## amorphous In-Ga-Zn-O (In:Ga:Zn = 5:1:3), O atom (bonded to 3 In and 1 Zn; 2.64 Å from the defect) (the lower in coupling of 2 such) at an O vacancy holding one H (charge +1; as H on metal; the missing O was bonded to 3 In and 1 Ga; nearest metals Ga at 1.8 Å, In at 2.2 Å, In at 2.3 Å, In at 2.3 Å and In at 3.4 Å)
LAK on r2SCAN geometries results
remark: such values missed their lab check; a learned potential made the glass
¹⁷O quadrupolar coupling constant C_Q: -2.90 MHz

## amorphous indium-zinc oxide (1:1 In:Zn), O atom (bonded to 3 In; to 3 In and 1 Zn without the defect; 1.94 Å from the defect) at an O vacancy (charge +2; the missing O was bonded to 4 In; nearest metals In at 1.8 Å, In at 2.3 Å, In at 2.7 Å, In at 2.7 Å and In at 3.4 Å)
LAK on r2SCAN geometries results
remark: such values missed their lab check; a learned potential made the glass; the structure isn't a minimum in HSE06; includes a lasting rearrangement of the glass
¹⁷O quadrupolar coupling constant C_Q: 2.87 MHz

## amorphous In-Ga-Zn-O (In:Ga:Zn = 10:1:1), O atom (bonded to 2 In and 1 Ga; 3.00 Å from the defect) at interstitial H (charge -1; as H on metal; nearest metals In at 1.9 Å, In at 2.3 Å, In at 2.9 Å, Ga at 3.1 Å and Ga at 3.4 Å)
HSE06 on r2SCAN geometries results
remark: such values missed their lab check; a learned potential made the glass; usually not the lowest form at this charge
¹⁷O quadrupolar coupling constant C_Q: 5.56 MHz

## amorphous InGaZnO4 (cooled at 270 K/ps), O atom (bonded to 2 In and 1 Ga; 3.80 Å from the defect) at an O vacancy (charge 0; the missing O was bonded to 2 In and 1 Ga; nearest metals In at 1.7 Å, In at 1.8 Å, Ga at 2.4 Å, Ga at 3.5 Å and In at 3.7 Å)
HSE06 on r2SCAN geometries results
remark: such values missed their lab check; a learned potential made the glass; includes a lasting rearrangement of the glass; the sign means little, as η is near 1
¹⁷O quadrupolar coupling constant C_Q: 5.31 MHz

## amorphous gallium-zinc oxide (5:1 Ga:Zn), O atom (bonded to 3 Ga; 2.40 Å from the defect) at an O vacancy (charge +2; the missing O was bonded to 3 Ga and 1 Zn; nearest metals Ga at 1.9 Å, Zn at 2.4 Å, Ga at 2.4 Å, Ga at 2.5 Å and Ga at 3.2 Å)
LAK on r2SCAN geometries results
remark: such values missed their lab check; a learned potential made the glass
¹⁷O quadrupolar coupling constant C_Q: 6.13 MHz

## amorphous In-Ga-Zn oxide (In:Ga:Zn = 4:2:3), O atom (bonded to 2 In and 1 Zn; to 1 In, 1 Ga and 1 Zn without the defect; 2.52 Å from the defect) at an O vacancy holding one H (charge -1; as H on metal; the missing O was bonded to 1 In, 1 Ga and 1 Zn; nearest metals Zn at 1.8 Å, In at 1.8 Å, In at 2.8 Å, In at 2.9 Å and Ga at 3.1 Å)
LAK on r2SCAN geometries results
remark: such values missed their lab check; a learned potential made the glass; metals trap two of the electrons, and in HSE06 such forms are almost never as stable as charge +1
¹⁷O quadrupolar coupling constant C_Q: 1.74 MHz

## amorphous indium-gallium oxide (3:1 In:Ga), O atom (bonded to 1 In and 2 Ga; 2.72 Å from the defect) at interstitial H (charge -1; as H on metal; nearest metals Ga at 1.5 Å, In at 2.3 Å, In at 2.5 Å, In at 3.3 Å and Ga at 3.4 Å)
LAK on r2SCAN geometries results
remark: such values missed their lab check; a learned potential made the glass; usually not the lowest form at this charge; includes a lasting rearrangement of the glass
¹⁷O quadrupolar coupling constant C_Q: 4.92 MHz

## amorphous In-Ga-Zn oxide (In:Ga:Zn = 3:1:1), O atom (bonded to 4 In; 3.17 Å from the defect) at an O vacancy (charge +2; the missing O was bonded to 2 In, 1 Ga and 1 Zn; nearest metals Zn at 2.1 Å, In at 2.5 Å, In at 2.5 Å, Ga at 2.7 Å and In at 3.5 Å)
r2SCAN meta-GGA results
remark: such values missed their lab check; a learned potential made the glass; includes a lasting rearrangement of the glass
¹⁷O quadrupolar coupling constant C_Q: -2.21 MHz
quadrupolar asymmetry parameter ηQ: 0.52

## amorphous indium-zinc oxide (1:3 In:Zn), O atom (bonded to 4 Zn at 1.93 to 2.04 Å), pristine structure from quench run 2
LAK on r2SCAN geometries results
remark: such values missed their lab check; a learned potential made the glass
¹⁷O quadrupolar coupling constant C_Q: -1.90 MHz

## amorphous In-Zn oxide (In:Zn = 1:5), O atom (of a hydroxyl; neighbours Zn at 1.97 Å (which has 5 O), Zn at 2.03 Å (5 O), Zn at 2.10 Å (5 O); H at 0.969 Å; 0.97 Å from the defect) at interstitial H (charge +1; as a hydroxyl; nearest metals Zn at 2.4 Å, Zn at 2.5 Å, Zn at 2.6 Å, Zn at 2.6 Å and Zn at 2.7 Å)
r2SCAN meta-GGA results
remark: such values missed their lab check; a learned potential made the glass; includes a lasting rearrangement of the glass
¹⁷O quadrupolar coupling constant C_Q: -6.66 MHz
quadrupolar asymmetry parameter ηQ: 0.10

## amorphous In-Ga-Zn-O (In:Ga:Zn = 1:3:2), O atom (bonded to 1 In, 2 Ga and 1 Zn; 2.91 Å from the defect) at interstitial H (charge -1; as H on metal; nearest metals Ga at 1.6 Å, Ga at 2.4 Å, Zn at 2.4 Å, Ga at 2.8 Å and Zn at 2.9 Å)
r2SCAN meta-GGA results
remark: such values missed their lab check; a learned potential made the glass; usually not the lowest form at this charge; includes a lasting rearrangement of the glass
¹⁷O quadrupolar coupling constant C_Q: 3.10 MHz
quadrupolar asymmetry parameter ηQ: 0.45

## amorphous In-Ga-Zn-O (In:Ga:Zn = 2:2:1), O atom (bonded to 2 In, 1 Ga and 1 Zn; 3.18 Å from the defect) at interstitial H (charge +1; as a hydroxyl; nearest metals In at 2.3 Å, Ga at 2.6 Å, In at 2.6 Å, In at 2.7 Å and Ga at 2.9 Å)
HSE06 on r2SCAN geometries results
remark: such values missed their lab check; a learned potential made the glass
¹⁷O quadrupolar coupling constant C_Q: 2.51 MHz

## amorphous indium-zinc oxide (1:2 In:Zn), O atom (bonded to 2 In and 2 Zn; 2.72 Å from the defect) at an O vacancy holding one H (charge +1; as H on metal; the missing O was bonded to 2 In and 2 Zn; nearest metals Zn at 1.9 Å, In at 2.1 Å, In at 2.3 Å, Zn at 2.9 Å and Zn at 3.5 Å)
HSE06 on r2SCAN geometries results
remark: such values missed their lab check; a learned potential made the glass
¹⁷O quadrupolar coupling constant C_Q: -2.05 MHz

## amorphous In-Ga-Zn oxide (In:Ga:Zn = 2:1:1), O atom (bonded to 2 In and 2 Ga; to 1 In and 2 Ga without the defect; 2.58 Å from the defect) at interstitial H (charge -1; as H on metal; nearest metals Ga at 1.8 Å, In at 2.1 Å, Zn at 2.6 Å, Zn at 2.7 Å and In at 3.0 Å)
HSE06 on r2SCAN geometries results
remark: such values missed their lab check; a learned potential made the glass; usually not the lowest form at this charge
¹⁷O quadrupolar coupling constant C_Q: 4.44 MHz

## amorphous In-Ga-Zn-O (In:Ga:Zn = 1:2:1), O atom (bonded to 2 In and 2 Ga; 3.47 Å from the defect) at an O vacancy holding one H (charge -1; as H on metal; the missing O was bonded to 1 In, 2 Ga and 1 Zn; nearest metals Ga at 1.8 Å, In at 2.0 Å, In at 2.2 Å, Zn at 2.5 Å and In at 3.2 Å)
HSE06 on r2SCAN geometries results
remark: such values missed their lab check; a learned potential made the glass; the structure isn't a minimum in HSE06; metals trap two of the electrons, and in HSE06 such forms are almost never as stable as charge +1; the sign means little, as η is near 1
¹⁷O quadrupolar coupling constant C_Q: 2.92 MHz

## amorphous gallium-zinc oxide (2:1 Ga:Zn), O atom (bonded to 2 Ga and 1 Zn; 3.13 Å from the defect) at an O vacancy (charge 0; the missing O was bonded to 3 Ga; nearest metals Ga at 1.4 Å, Ga at 1.6 Å, Ga at 2.3 Å, Zn at 3.2 Å and Ga at 3.3 Å)
LAK on r2SCAN geometries results
remark: such values missed their lab check; a learned potential made the glass
¹⁷O quadrupolar coupling constant C_Q: 4.43 MHz

## amorphous In-Ga-Zn-O (In:Ga:Zn = 2:1:2), O atom (bonded to 3 In and 1 Zn; 3.33 Å from the defect) at an O vacancy (charge 0; the missing O was bonded to 1 In, 1 Ga and 2 Zn; nearest metals Zn at 1.5 Å, Ga at 1.7 Å, In at 1.9 Å, Zn at 2.6 Å and Zn at 3.6 Å)
HSE06 on r2SCAN geometries results
remark: such values missed their lab check; a learned potential made the glass
¹⁷O quadrupolar coupling constant C_Q: -1.21 MHz

## amorphous In2O3, O atom (of a hydroxyl; neighbours In at 2.09 Å (which has 5 O), In at 2.40 Å (4 O), In at 2.49 Å (6 O); H at 0.982 Å; 0.98 Å from the defect) at interstitial H (charge -1; as a hydroxyl; nearest metals In at 2.7 Å, In at 2.8 Å, In at 2.9 Å, In at 3.0 Å and In at 3.1 Å)
HSE06 on r2SCAN geometries results
remark: such values missed their lab check; a learned potential made the glass; it may ionize in a larger cell; metals trap two of the electrons, and in HSE06 such forms are almost never as stable as charge +1; the sign means little, as η is near 1
¹⁷O quadrupolar coupling constant C_Q: -4.82 MHz
quadrupolar asymmetry parameter ηQ: 0.92

## amorphous In-Ga-Zn-O (In:Ga:Zn = 2:3:1), O atom (bonded to 1 In and 2 Ga at 1.85 to 2.15 Å), pristine structure from quench run 1
HSE06 on r2SCAN geometries results
remark: such values missed their lab check; a learned potential made the glass
¹⁷O quadrupolar coupling constant C_Q: 5.18 MHz